DFT results

r²SCAN run on Sr₂Ni₅Sn₄ in C2/m, no. 12, recoil-free γ-ray resonance absorption by tin-119 finished: site-averaged isomer shift δIS (CaSnO₃ or SnO₂ reference) = 1.83 mm/s
r²SCAN+rVV10 run on C6H10N8S2 in C2/c finished: electron effective mass = 4.90 mₑ
r²SCAN+U+rVV10 run on LiMnH₄P₄O₁₄ in P1̄, no. 2 finished: H–O nearest-neighbor distance = 1.00 angstrom, P–O nearest-neighbor distance = 1.49 angstrom, Mn–O nearest-neighbor distance = 1.89 angstrom, Li–O nearest-neighbor distance = 2.02 angstrom
r²SCAN+rVV10 run on LiTi₃S₆ in P3̄m1, no. 164 finished: C11 = 160 GPa, C12 = 34.5 GPa, C13 = 12.9 GPa, C33 = 60.6 GPa, C44 = 17.9 GPa, C14 = 3.6 GPa